Computed values

wurtzite AlN with Zn on 16.7% of the cation sites and Zr on 16.7% of the cation sites, (0001) film at -3% biaxial strain, one quasi-random Al32Zn8Zr8N48 cell
functional: r2SCAN
remark: the same calculation in r2SCAN+rVV10 missed its lab check
kt2 (electromechanical coupling): 4.6 %

wurtzite-type AlN with neodymium substituted on 4.17% of the cation sites, cell and ions relaxed to zero stress, single Al₄₆Nd₂N₄₈ SQS cell
functional: r2SCAN
remark: the same calculation in r2SCAN+rVV10 missed its lab check
kt2 (electromechanical coupling): 6.4 %

wurtzite GaN with B on 4.17% of the cation sites, stress-free, one quasi-random Ga46B2N48 cell
functional: r²SCAN+rVV10
remark: not checked against measurements
kt2 (electromechanical coupling): 1.4 %

wurtzite GaN with Y on 16.7% of the cation sites, (0001) film at 0% biaxial strain, one quasi-random Ga40Y8N48 cell
functional: LDA
remark: not checked against measurements
kt2 (electromechanical coupling): 5.9 %